We ran PBE on Mo1 Ni1 P1 (space group P-62m) and found that its density of states within about 0.4 eV of the Fermi level is 0.682 states/eV per atom. When the (010) surface of Ta3CN2 (space group Amm2) (13.7 Å film) is calculated with PBEsol, the work function is 4.45 eV.